DFT results

TASK on r2SCAN+rVV10 geometries gives 2H-WS2 (P63/mmc) with I on 6.25% of the S sites (2.3×10²¹ cm⁻³) (bulk layered crystal, periodic array of neutral dopants, at the undoped r2SCAN+rVV10 lattice, no spin-orbit coupling) (remark: the same calculation in HSE06 missed its lab check) an optical effective mass (undoped host with as many electrons in rigid bands) of 0.644 m_e and a unscreened plasma energy (undoped host with as many electrons in rigid bands) of 2.22 eV. GGA-PBEsol predicts that the band of the rock of SiH2 bonded to two Si (mixed with the motion of the slab's own bonds; torsion of SiH2 bonded to Si; the lower in wavenumber of 2 such; one mode per cell) at the reacting site after the step Si2H6(g) → Si2H5* + H* (at the two atoms of one dimer (bare Si and bare Si)) on clean Si₀.₇₅Ge₀.₂₅(001)-2×1 (2.4 nm² per periodic cell) (remark: not checked against measurements; the product may have lower forms; less sure, as it couples to atoms that were held) has an infrared intensity (per cell, field normal to the surface) of 0.1 km/mol.